Calculated properties

chalcopyrite MgSiN2 [I-42d] / AFQMC on cohesion (with the RPA's size correction) / cohesive energy from auxiliary-field quantum Monte Carlo 5.33 eV/atom / fraction of the cohesive energy due to electron correlation 37 %
alpha-B / AFQMC on cohesion (with the RPA's size correction) / cohesive energy from auxiliary-field quantum Monte Carlo 5.97 eV/atom / fraction of the cohesive energy due to electron correlation 27 %; vs experiment: B (β, R-3m): cohesive energy = 571.1 kJ/mol (atomization enthalpy at 298 K)